First-principles data

orthorhombic Ba2Au3 [Cmcm] by DFT (r2SCAN) -> density of states at the Fermi energy including spin-orbit interaction 0.53 per eV per atom
ZrTi3Te8 [R-3m] by r2SCAN+rVV10 -> density of states at the Fermi energy including spin-orbit interaction 0.37 per eV per atom